Within r²SCAN, a neutral Ti monovacancy (V(Ti)) (site 2 of 2) in monoclinic Ti4TaNb3C8 (titanium tantalum niobium carbide) [No. 12] (pure-element reservoirs, 48-atom supercell) is found to have a formation energy of 6.56 eV.
Within r²SCAN, a neutral Nb monovacancy (V(Nb)) (site 1 of 2) in orthorhombic Nb2WMoSi8 (niobium tungsten molybdenum silicide) [No. 35] (pure-element reservoirs, 36-atom supercell) is found to have a formation energy of 4.40 eV.
A neutral Hf monovacancy (V(Hf)) in rhombohedral HfTaC2 (hafnium tantalum carbide) [No. 166] (pure-element reservoirs, 28-atom supercell) was studied in r²SCAN, where its formation energy equals 6.10 eV.
Within r²SCAN+D4, a neutral N interstitial in InAlN2 [Pmn21] (32-atom cell, from the pure elements) is found to have a formation energy of 4.05 eV.
Within HSE06, a neutral S self-interstitial (S(i)) in rhombohedral Y2MnZrS6 (yttrium manganese zirconium sulfide) [No. 146] (pure-element reservoirs, 30-atom supercell) (remark: doubtful: it includes the strain energy of another functional's geometry) is found to have a formation energy of 0.76 eV.
A neutral interstitial He atom (He(i)) in orthorhombic YLuS3 (yttrium lutetium sulfide) [No. 63] (pure-element reservoirs, 30-atom supercell) was studied in HSE06 (remark: doubtful: it includes the strain energy of another functional's geometry), where its formation energy equals 1.24 eV.
Within PBEsol, a neutral N monovacancy (V(N)) (next to 2 Ta) in orthorhombic La2TaN3O [No. 71] (pure-element reservoirs, 35-atom supercell) is found to have a formation energy of 2.14 eV.
A neutral interstitial Ar atom (Ar(i)) in rhombohedral KMg2Cd2As3 (potassium magnesium cadmium arsenide) [No. 166] (pure-element reservoirs, 32-atom supercell) was studied in AM05 (remark: doubtful: it includes the strain energy of another functional's geometry), where its formation energy equals 2.20 eV.
Within PBEsol+D3(BJ), a neutral S vacancy in Cd2OS [Cmc21] (32-atom cell, from the pure elements) (remark: doubtful: it includes the strain energy of another functional's geometry) is found to have a formation energy of 2.91 eV.
Within PBEsol, a neutral Sb vacancy (site 1 of 4) in In6AlSb7 [Imm2] (28-atom cell, from the pure elements) is found to have a formation energy of 2.12 eV.
Within r²SCAN+SOC, a neutral Y monovacancy (V(Y)) in rhombohedral intermetallic Mg4YCu2 [No. 166] (pure-element reservoirs, 28-atom supercell) (remark: doubtful: it includes the strain energy of another functional's geometry) is found to have a formation energy of 1.85 eV.
A neutral O self-interstitial (O(i)) in triclinic Ag3MnP2O8 [No. 2] (pure-element reservoirs, 42-atom supercell) was studied in PBEsol, where its formation energy equals 1.79 eV.
Within r²SCAN+D4, a neutral Cs interstitial in CsSrF3 [P4/mbm] (30-atom cell, from the pure elements) (remark: doubtful: it includes the strain energy of another functional's geometry) is found to have a formation energy of 4.23 eV.
Within PBEsol, a neutral Ag vacancy (next to 8 Ag, 2 Au and 1 Sn) in Au3Ag7Sn [P3m1] (33-atom cell, from the pure elements) is found to have a formation energy of 0.76 eV.
A neutral Ag-on-Se antisite defect (Ag(Se)) in tetragonal AgAlSe2 (silver aluminum selenide) [No. 115] (pure-element reservoirs, 32-atom supercell) was studied in PBEsol, where its formation energy equals 3.34 eV.
A neutral Ge self-interstitial (Ge(i)) in tetragonal NbGeAs [No. 129] (pure-element reservoirs, 24-atom supercell) was studied in HSE06 (remark: doubtful: it includes the strain energy of another functional's geometry), where its formation energy equals 5.80 eV.
Within r²SCAN, a neutral Te monovacancy (V(Te)) in monoclinic Y4GaTeSe2 [No. 10] (pure-element reservoirs, 32-atom supercell) is found to have a formation energy of 3.81 eV.
Within HSE06, a neutral Ni monovacancy (v(Ni)) in orthorhombic V3Ni4Si4 (vanadium nickel silicide) [No. 71] (pure-element reservoirs, 33-atom supercell) (remark: doubtful: it includes the strain energy of another functional's geometry) is found to have a formation energy of 1.63 eV.
Within SevenNet-l3i5 (machine-learned potential), a neutral Cs vacancy in CsB3H8 [Cmcm] (72-atom cell, from the pure elements) is found to have a formation energy of 2.29 eV.
Within GAM, a neutral Bi monovacancy (V(Bi)) in hexagonal intermetallic Hf3Zr3GaBi2 [No. 189] (pure-element reservoirs, 27-atom supercell) (remark: doubtful: it includes the strain energy of another functional's geometry) is found to have a formation energy of 3.58 eV.
Within PET-OMat-S (machine-learned potential), a neutral Fe monovacancy (V(Fe)) in tetragonal HfFe2B2 (hafnium iron boride) [No. 139] (pure-element reservoirs, 40-atom supercell) is found to have a formation energy of 1.89 eV.
A neutral Ir monovacancy (V(Ir)) in trigonal intermetallic Y3Ir2NiAl3 [No. 157] (pure-element reservoirs, 27-atom supercell) was studied in vdW-DF-cx (remark: doubtful: it includes the strain energy of another functional's geometry), where its formation energy equals 2.02 eV.
A neutral As monovacancy (V(As)) in trigonal Hf6PdAs2 (hafnium palladium arsenide) [No. 157] (pure-element reservoirs, 27-atom supercell) was studied in r²SCAN+rVV10, where its formation energy equals 5.04 eV.
Within r²SCAN+SOC, a neutral Pt-on-Hf antisite defect (Pt(Hf)) in orthorhombic intermetallic HfPtPd2 [No. 63] (pure-element reservoirs, 32-atom supercell) (remark: doubtful: it includes the strain energy of another functional's geometry) is found to have a formation energy of 3.66 eV.
A neutral interstitial Cu atom (Cu(i)) in orthorhombic Ba2TaAs3 (barium tantalum arsenide) [No. 63] (pure-element reservoirs, 24-atom supercell) was studied in PET-OMat-S (machine-learned potential), where its formation energy equals 1.17 eV.
Within r²SCAN, a neutral interstitial C atom (C(i)) in rhombohedral Sc2BiTe (scandium bismuth telluride) [No. 160] (pure-element reservoirs, 28-atom supercell) is found to have a formation energy of 1.43 eV.
Within PBEsol, a neutral P monovacancy (V(P)) (5-fold site) in tetragonal Ca2Ir4ZnP3 (calcium iridium zinc phosphide) [No. 115] (pure-element reservoirs, 30-atom supercell) is found to have a formation energy of 3.27 eV.
Within PBEsol, a neutral Ag monovacancy (V(Ag)) (site 1 of 2) in tetragonal intermetallic RhPd12Ag3 [No. 123] (pure-element reservoirs, 32-atom supercell) is found to have a formation energy of 1.68 eV.
A neutral C monovacancy (V(C)) (site 1 of 4) in monoclinic Ge3SiC4 [No. 6] (pure-element reservoirs, 32-atom supercell) was studied in PET-OMat-S (machine-learned potential), where its formation energy equals -1.38 eV.
Within MACE-MPA-0 (machine-learned potential), a neutral Y monovacancy (V(Y)) (site 1 of 2) in tetragonal intermetallic LaY4Al5 [No. 123] (pure-element reservoirs, 40-atom supercell) is found to have a formation energy of 1.89 eV.
Within LDA, a neutral Sr monovacancy (V(Sr)) in trigonal intermetallic Sr3PdSn3Bi2 [No. 157] (pure-element reservoirs, 27-atom supercell) (remark: doubtful: it includes the strain energy of another functional's geometry) is found to have a formation energy of 3.06 eV.
A neutral O self-interstitial (O(i)) in orthorhombic YSO [No. 64] (pure-element reservoirs, 36-atom supercell) was studied in SevenNet-l3i5 (machine-learned potential), where its formation energy equals -0.67 eV.